formula	space group	functional	result
CuSc6Se5	C2/m, No. 12	r²SCAN	electrons per atom (filled shells, Cu 3d) 9.6; band centre from the Fermi level (filled shells, Cu 3d) -3.65 eV; electrons per atom (filled shells, Sc 3d) 1.9; band centre from the Fermi level (filled shells, Sc 3d) -2.73 eV; electrons per atom (filled shells, Se 4p) 4.8; band centre from the Fermi level (filled shells, Se 4p) -4.88 eV
C6H14F4N2O2Zr	P-1	HSE06	theoretical least direct gap 6.15 eV; theoretical band gap with spin-orbit coupling 6.12 eV
Ba6NiAgAu2	R3, No. 146	r²SCAN	mean Bader charge (Ba) 0.99 e; mean Bader charge (Ni) -1.61 e; mean Bader charge (Ag) -1.28 e; mean Bader charge (Au) -1.52 e
La2Pd3ZnP4	P-4m2, No. 115	r²SCAN	electrons per atom (filled shells, Zn 3d) 9.9; band centre from the Fermi level (filled shells, Zn 3d) -8.15 eV; electrons per atom (filled shells, P 3p) 3.7; band centre from the Fermi level (filled shells, P 3p) -4.16 eV
Ti3Pt7	C2/m, No. 12	r²SCAN	interband ε2 (3 eV) 30; interband ε2 (5 eV) 8.5
Y6GaSe3S2	C2/m, No. 12	r²SCAN	bulk modulus 80 GPa
CuAg2In4	C2/m, No. 12	r²SCAN	mean Bader charge (Cu) -0.33 e; mean Bader charge (Ag) -0.37 e; mean Bader charge (In) 0.27 e
C26H18N6O12	P-1, No. 2	HSE06	theoretical band gap 2.96 eV
Th6PSe3S2	C2/m, No. 12	r2SCAN+rVV10	colour CIELAB (L*) 83; colour CIELAB (a*) -3; colour CIELAB (b*) 40; colour CIELAB (C*) 40
TaNi5Cu2	I4/mmm, No. 139	r²SCAN	field gradient Vzz (Ta) -1.88 ×10²¹ V/m²; field gradient's asymmetry (Ta) 0.00; quadrupole coupling size (Ta) 144 MHz; highest NQR line (Ta) 30.8 MHz; field gradient Vzz (Cu) -0.18 ×10²¹ V/m²; field gradient's asymmetry (Cu) 0.00
K2SiH2F4	C2/m, No. 12	r²SCAN	hole mass (normal to the bc plane) 3.2 m_e; hole mass (along c) 5.9 m_e; hole mass (along b) 15 m_e
Y2Zn6Sn3	P-62m, No. 189	r²SCAN	mean Bader charge (Y) 1.60 e; mean Bader charge (Zn) -0.05 e; mean Bader charge (Sn) -0.97 e